{"compound": "La7Rh4Pd", "space_group": "Cm, monoclinic", "method": "DFT-r2SCAN", "volume per atom [Å3/atom]": 28.2}
{"compound": "CuSnBr3", "space_group": "C2/m, monoclinic", "method": "r2SCAN+rVV10", "distance to the convex hull [meV/atom]": 47, "cohesive energy of the solid [eV atom⁻¹]": 3.00, "ρ [g/cm3]": 4.96, "SOC-corrected formation energy [eV atom⁻¹]": -0.585}
{"compound": "Fe3Co", "space_group": "Imma, orthorhombic", "method": "DFT-r2SCAN", "Co magnetic moment [μB]": 1.98}
{"compound": "TlIn4Cl5", "space_group": "I4/m, tetragonal", "method": "r2SCAN+rVV10", "conduction-band effective mass [m_0]": 0.32}
{"compound": "Ca2Rh4CuSb3", "space_group": "P-4m2", "method": "DFT-r2SCAN", "free-carrier plasma frequency [eV]": 3.66, "square root of the mean-square Fermi velocity [×10⁵ m/s]": 4.24, "product of resistivity and mean free path [×10⁻¹⁶ Ω m²]": 17.1, "plasma frequency along the direction where it is lowest [eV]": 3.41, "ħω_p (max) [eV]": 3.78, "best-axis ρλ [×10⁻¹⁶ Ω m²]": 15.5}
{"compound": "Ba2Sc2O5", "space_group": "Ima2, orthorhombic", "method": "DFT-r2SCAN", "mean Bader atomic volume of barium [Å3]": 23.6, "mean Bader atomic volume of scandium [Å3]": 9.6, "mean Bader atomic volume of oxygen [Å3]": 16.1}
{"compound": "NiPdPt4", "space_group": "P4/mmm", "method": "DFT-r2SCAN", "mean Bader charge on nickel atoms [e]": 0.49, "mean Bader charge on palladium atoms [e]": 0.14, "mean Bader charge on platinum atoms [e]": -0.16}
{"compound": "AlO(OH)", "space_group": "Cmc21", "method": "r2SCAN+rVV10", "principal component of the electric field gradient at the aluminum site [×10²¹ V/m²]": 0.59, "EFG asymmetry (Al)": 0.58, "unsigned quadrupole coupling constant (QCC) of Al [MHz]": 2.10, "highest NQR transition frequency for Al [MHz]": 0.596, "principal component of the electric field gradient at the hydrogen site [×10²¹ V/m²]": 2.96, "EFG asymmetry (H)": 0.02}
{"compound": "C18H32Cl2N2O4", "space_group": "P-1, triclinic", "method": "r2SCAN+rVV10", "ΔHf [eV atom⁻¹]": -0.28}
{"compound": "C6H8N12Zn", "space_group": "P-1, triclinic", "method": "r2SCAN+rVV10", "principal component of the electric field gradient at the zinc site [×10²¹ V/m²]": -3.53, "EFG asymmetry (Zn)": 0.57, "unsigned quadrupole coupling constant (QCC) of Zn [MHz]": 10.4, "highest NQR transition frequency for Zn [MHz]": 2.96}
{"compound": "Hf5Co4", "space_group": "C2/m, monoclinic", "method": "DFT-r2SCAN", "net spin moment [μ_B/atom]": 0.00}
{"compound": "PuSe", "space_group": "R-3m, rhombohedral", "method": "DFT-r2SCAN", "free-carrier plasma frequency [eV]": 0.97, "square root of the mean-square Fermi velocity [×10⁵ m/s]": 1.19, "product of resistivity and mean free path [×10⁻¹⁶ Ω m²]": 71.8, "plasma frequency along the direction where it is lowest [eV]": 0.55, "ħω_p (max) [eV]": 1.12, "best-axis ρλ [×10⁻¹⁶ Ω m²]": 56.0}